Computed values

| compound | symmetry | system | theory | remark | result |
|---|---|---|---|---|---|
| Cd₂MgS₂Te | Imm2 | - | r²SCAN | - | volume 27.6 Å³/atom |
| BaI₆RbSrTl | R3 | - | PET-OMAD-S+D3(BJ) (machine-learned potential) | doubtful: it relaxed to a cell whose proportions differ from the given one's by over 8% | formation energy -1.72 eV/atom |
| CdSSeSn | R-3m | - | SOGGA | doubtful: the gap is so narrow that the bands may be crossed or inverted | calculated smallest direct gap 0.379 eV |
| Cr₄NbZr | F-43m | - | HSE06 | - | density of states within about 0.2 eV of the Fermi level 0.400 states/eV per atom |
| MoNi₃ | Pm-3n | - | PBEsol+DMFT | - | largest lasting moment of a d shell in the paramagnet 0.078 μB; largest instantaneous moment of a d shell 1.797 μB; mass enhancement of the quasiparticles 1.255 |
| Sc2AlGa | Fm-3m | - | r²SCAN | - | density 4.098 g/cm³; mean distance to the nearest neighbour 2.907 Å; lattice constant a 6.713 Å; mean distance from the Ga site to its 8 nearest neighbours 2.907 Å |
| Br₃Cd | C2 | - | PET-OMAD-S (machine-learned potential) | without LO-TO splitting | highest zone-center phonon frequency 200 cm-1 |
| Si₂Sn | I-4m2 | (001) biaxial strain, ε = +1% | GFN1-xTB (tight binding) | - | volume 25.4 Å³/atom |